We ran optPBE-vdW on CdMgSeS (Pc, No. 7) and found that its volume is 25.7 Å³/atom. When NiCo4Sc5 (P4/mmm, No. 123) (under uniaxial strain of +2.4% in the [100] direction) is calculated with SevenNet-l3i5 (machine-learned potential), the volume is 15.5 Å³/atom.